Calculations on Ca3Pa2MgAs6 (C2/m) with r2SCAN+rVV10 yield a field gradient Vzz (Pa) of 5.20 ×10²¹ V/m², a field gradient's asymmetry (Pa) of 0.19, a field gradient Vzz (Mg) of 0.136 ×10²¹ V/m², a field gradient's asymmetry (Mg) of 0.25, a quadrupole coupling size (Mg) of 0.655 MHz and a highest NQR line (Mg) of 0.194 MHz.
Calculations on ordered Cs0.8K0.2F (I4/m, tetragonal) with r2SCAN meta-GGA yield a field gradient Vzz (Cs) of 4.72 ×10²¹ V/m², a field gradient's asymmetry (Cs) of 0.49, a quadrupole coupling size (Cs) of 0.391 MHz, a highest NQR line (Cs) of 0.082 MHz, a field gradient Vzz (K) of 2.04 ×10²¹ V/m² and a field gradient's asymmetry (K) of 0.00.
With r2SCAN+rVV10, we obtain for Mg2In5Bi5 (C2/m) a field gradient Vzz (Mg) of 0.70 ×10²¹ V/m², a field gradient's asymmetry (Mg) of 0.62, a quadrupole coupling size (Mg) of 3.37 MHz and a highest NQR line (Mg) of 0.948 MHz.
Calculations on AgBa3As4 (Immm, orthorhombic) with r2SCAN+rVV10 yield a field gradient Vzz (Ag) of 10.0 ×10²¹ V/m², a field gradient's asymmetry (Ag) of 0.18, a field gradient Vzz (As) of 22.8 ×10²¹ V/m², a field gradient's asymmetry (As) of 0.81, a quadrupole coupling size (As) of 171 MHz and a highest NQR line (As) of 94.4 MHz.
Calculations on Mo2Ag2O7 (C2/m, monoclinic) with r2SCAN meta-GGA yield a field gradient Vzz (Ag) of -4.14 ×10²¹ V/m², a field gradient's asymmetry (Ag) of 0.24, a field gradient Vzz (Mo) of 6.57 ×10²¹ V/m², a field gradient's asymmetry (Mo) of 0.38, a quadrupole coupling size (Mo) of 3.49 MHz and a highest NQR line (Mo) of 1.02 MHz.
With r2SCAN meta-GGA, we obtain for La2RhIr3P4 (P-4m2) a field gradient Vzz (La) of 1.28 ×10²¹ V/m², a field gradient's asymmetry (La) of 0.48, a quadrupole coupling size (La) of 6.38 MHz, a highest NQR line (La) of 1.34 MHz, a field gradient Vzz (Rh) of -5.38 ×10²¹ V/m² and a field gradient's asymmetry (Rh) of 0.00.
Calculations on SnZn2Ca5 (I4/mcm, tetragonal) with r2SCAN meta-GGA yield a field gradient Vzz (Zn) of -2.02 ×10²¹ V/m², a field gradient's asymmetry (Zn) of 0.05, a quadrupole coupling size (Zn) of 5.95 MHz, a highest NQR line (Zn) of 1.78 MHz, a field gradient Vzz (Sn) of 2.85 ×10²¹ V/m² and a field gradient's asymmetry (Sn) of 0.00.
Calculations on Ga2Zn2YLa2 (R-3m, rhombohedral) with r2SCAN meta-GGA yield a field gradient Vzz (Zn) of 5.00 ×10²¹ V/m², a field gradient's asymmetry (Zn) of 0.00, a quadrupole coupling size (Zn) of 14.7 MHz, a highest NQR line (Zn) of 4.42 MHz, a field gradient Vzz (Ga) of 1.90 ×10²¹ V/m² and a field gradient's asymmetry (Ga) of 0.00.